Calculated properties

Compound; Space group; Case; Functional; Remark; Result
Si₂H₆* + F* → SiH₃SiH₂* + HF* on Mo(110) predosed to 7.1 F per nm²; -; simulation cell of 1.12 nm² in the surface plane; harmonic transition-state theory on RPBE//rev-vdW-DF2; "the layer rearranges into a higher form than its reference, and a lower one may exist; an adsorbate has partly split; an adsorbed state may be short-lived; it may split as it lands"; "log10 of the forward reaction rate per site in s⁻¹ at unit coverages and 200 °C -1.9; log10 of the forward reaction rate per site in s⁻¹ at unit coverages and 300 °C 0.9; log10 of the forward reaction rate per site in s⁻¹ at unit coverages and 400 °C 2.9"
intermetallic Pd₂Al₃; P3̄m1; aluminum vacancy (V(Al)), Al (1a) site; LAK + defect scattering theory; not checked against measurements; isotropic average of the dilute-limit defect resistivity per at.% 15.7 μΩ cm per at.%
pristine Cu(111); -; Al atom (bonded to 3 C, and to 3 Cu of the surface) of intact adsorbed AlEt3, coverage = 1.14/nm2; RPBE ΔSCF on r²SCAN+rVV10 geometries; not checked against measurements; core-level Al 2p3/2 binding-energy shift (relative to Al bonded to 3 C in gaseous AlEt3, after adding the adsorbate-free surface's work function) -1.92 eV
reaction Co(CH2CHCH2)* → Co* + CH2CHCH2* on Si-terminated CoSi2(111) precovered with 16.1 Si per nm²; -; simulation cell of 1.12 nm² in the surface plane; r²SCAN+rVV10//rev-vdW-DF2; the same calculation in rev-vdW-DF2 missed its lab check on clean surfaces' barriers; "energy barrier for the surface reaction from the adsorbed initial state 0.97 eV; activation energy of the reverse reaction from the separately adsorbed products 0.73 eV; transition-state destabilization relative to the clean surface, both energies referenced to the gas (positive = less stable) 0.69 eV"